First-principles data

| crystal | symmetry | case | method | remark | surface energy [J/m²] |
|---|---|---|---|---|---|
| (10-10)-oriented HfNbC2 surface | R-3m | 3.7 Å thick | r²SCAN | doubtful: it includes the strain energy of another functional's geometry | 2.96 |